Computed values

- YCuSnS3 [Ama2]: r2SCAN hole mass (harmonic mean over directions) 0.825 m_e, shear modulus (Hill average) 22.94 GPa, Young's modulus (Hill average) 58.53 GPa, Poisson's ratio (Hill average) 0.276, longitudinal speed of sound in a polycrystal 4.009 km/s, transverse speed of sound in a polycrystal 2.231 km/s
- YSc2In2N5 [Cm]: r2SCAN hole mass (harmonic mean over directions) 0.560 m_e